Computed values

## beryllium cadmium zinc sulfide BeCd₂ZnS₄ (R3m, No. 160)
optB86b-vdW results
calculated bandgap: 1.49 eV

## HfTaW intermetallic (Imma, No. 74)
DFT-r2SCAN results
heat of formation: -0.07 eV atom⁻¹